{"formula": "4H-SiC", "case": "Be_Si-F_C pair, 4H polytype, Si(h) and C(k) sites, q = 0, S = 1/2, ~C1", "xc": "DD-PBE0 on HSE06 geometries", "remark": "this charge is never the stable one", "net spin on all the Be atoms [electrons]": 0.02, "net spin on all the C atoms [electrons]": 0.20, "net spin on all the F atoms [electrons]": 0.11, "net spin on all the Si atoms [electrons]": 0.66}
{"formula": "m-HfO2", "case": "point defect Be_Hf, spin-1/2 center with charge -1 and roughly C1 symmetry", "xc": "DD-PBE0 on HSE06 geometries", "remark": "this charge is never the stable one", "net spin on all the Be atoms [electrons]": 0.00, "net spin on all the Hf atoms [electrons]": -0.02, "net spin on all the O atoms [electrons]": 1.02}